DFT results

Q: What does DFT-PBEsol give for a (001) slab of N3NbTi2 in I4/mmm, no. 139 (slab thickness = 19.2 Å)?
A: The electronic density of states near the Fermi level (within about 0.2 eV) is 0.428 states/eV per atom.

Q: What does DFT-PBE give for the (100) surface of MoGeSi in Pmn21 (8.4 Å film)?
A: The electronic density of states near the Fermi level (within about 0.2 eV) is 0.328 states/eV per atom.

Task: estimate the DFT-r2SCAN result for a (11-20) slab of TiS (titanium monosulfide) in P-6m2, no. 187 (slab thickness = 8.1 Å).
Answer: electronic density of states near the Fermi level (within about 0.2 eV) 0.694 states/eV per atom

Q: What does WC give for a (001) slab of MoSi2-type CuHf2 (slab thickness = 5.6 Å)?
A: The electronic density of states near the Fermi level (within about 0.2 eV) is 2.325 states/eV per atom.